According to TASK, a Ga dangling bond (backed by three N) with added SH near the interface of Al2O3 on Al0.25Ga0.75N(0001) (0.8 Å from the Al2O3/Ga-face Al0.25Ga0.75N(0001) interface (interface 1), on the Al0.25Ga0.75N side) (remark: one site in one model; one charge is only metastable; the glass itself may hold the carrier; a lower structure may be missing; the passivant also bonds to other atoms; the passivant doesn't stay bonded at the defect; the defect moves or rebonds away from this site; a nearby site is lower; a lower state of another sort isn't counted; its depth differs with its charge; the same calculation in HSE06 missed its lab check) has a transition level above valence band of Al0.25Ga0.75N (+2/+1) of -0.01 eV. According to HISS, an N dangling bond (backed by two Si and one Ga) with O in place of the N near the interface of Si3N4 on the polar faces of Al0.25Ga0.75N (1.4 Å into the amorphous Si3N4 from interface 1, the metal face, (0001), of Al0.25Ga0.75N against Si3N4) (remark: one site in one model; the defect moves or rebonds away from this site; its depth differs with its charge; the same calculation in HSE06 missed its lab check) has a transition level above valence band of Al0.25Ga0.75N (0/-2) of 4.37 eV. According to HISS, Ga on Si's site near the interface of SiO2 on the polar faces of Al0.25Ga0.75N (1.2 Å into the amorphous SiO2 from interface 2, the N face, (000-1), of Al0.25Ga0.75N against SiO2, at a site bonded to 1 N + 3 O) (remark: one site in one model; a metastable level in HSE06; includes a wider rearrangement of the stack; involves a charge at which the stack's own anions bond to each other; the same calculation in HSE06 missed its lab check) has a transition level above valence band of Al0.25Ga0.75N (+1/0) of 2.53 eV.